{"formula": "amorphous InGaZnO4 of low density (5.24 g/cm³)", "case": "O atom (bonded to 2 In and 1 Ga at 1.80 to 2.20 Å), defect-free, quenched sample 7", "xc": "r2SCAN", "remark": "such values missed their lab check; a learned potential made the glass", "¹⁷O quadrupolar coupling constant C_Q [MHz]": 4.62, "quadrupolar asymmetry parameter η_Q": 0.71}
{"formula": "H2O adsorbed on bare α-MoO3(010)", "case": "coverage 0.77 per nm², intact", "xc": "r2SCAN+rVV10", "electronic adsorption energy ΔE_ads, exothermic negative [eV]": -0.37}
{"formula": "bare Mo(110)", "case": "MoCl5 adsorbed on a full inhibitor layer of phenol (bound by phenol → C6H5O* + ½ H2; 2.6 per nm²), 1.54 nm² cell", "xc": "r2SCAN+rVV10", "remark": "the adsorbed precursor is ionized, so this holds only at about one per cell", "minimum interatomic distance between Cl of the adsorbed molecule and H of the inhibitor layer [Å]": 2.45, "vertical position of the precursor's Mo atom relative to the topmost non-hydrogen atom of the unperturbed layer, positive above [Å]": 3.6, "net charge of the adsorbed molecule by Bader charge analysis [e]": -0.79}
{"formula": "SiH4 adsorbed on the (110) facet of tetragonal-phase MoSi2 terminated by molybdenum and silicon", "xc": "detailed balance with unit sticking on r2SCAN+rVV10//rev-vdW-DF2", "remark": "the same calculation in rev-vdW-DF2 missed its lab check on binding energies", "log10 of the desorption rate constant in s⁻¹ at 200 °C": 0.6, "log10 of the desorption rate constant in s⁻¹ at 300 °C": 3.2, "log10 of the desorption rate constant in s⁻¹ at 400 °C": 5.0}
{"formula": "tetragonal Al3Os2", "sg": "#139", "case": "osmium–aluminum divacancy", "xc": "RPBE + transition-state theory with r2SCAN vibrations", "remark": "the same calculation in r2SCAN missed its lab check on diffusion in compounds; a lower path may exist; uses lower magnetic states in which it wasn't relaxed; an unusually small prefactor, for which the harmonic approximation is untested", "log₁₀ of the defect's own diffusivity parallel to c (cm²/s, not multiplied by defect concentration) at 300 °C": -33.8}
{"formula": "(100) facet of TiN, N/Ti-terminated, with adsorbed CH3CH(CH3)O", "case": "A = 1.07 nm²", "xc": "optB88-vdW//rev-vdW-DF2", "remark": "not checked against measurements; the surface itself rearranges; at best metastable in rev-vdW-DF2; a forced packing, past saturation", "mean formation energy per adsorbate at 8.4 per nm², referenced to CH4(g), H2O(g) and H2(g) [eV]": 3.39}
{"formula": "clean (110) surface of NiAl", "case": "C atom (in CF2; bonded to 2 F, and to Ni of the surface) of reacted CF3 (split into CF2 (on Ni) and F (on Al)), θ = 1.08 nm⁻²", "xc": "RPBE ΔSCF on r2SCAN+rVV10 geometries", "remark": "not checked against measurements; other products may be lower", "C 1s binding energy shift relative to C bonded to 4 H in gas-phase CH4, with the work function of the adsorbate-free surface added [eV]": 0.91}
{"formula": "adsorbed layer of C atoms on Si-terminated Mo3Si(110)", "case": "A = 1.35 nm²", "xc": "rev-vdW-DF2", "remark": "not checked against measurements; the surface itself rearranges; lies above a mixture of thinner and denser layers in rev-vdW-DF2", "average formation energy per adsorbate with respect to CH4 and H2 gases, 5.9 adsorbates/nm² [eV]": 2.29, "average formation energy per adsorbate with respect to CH4 and H2 gases, 11.8 adsorbates/nm² [eV]": 2.11}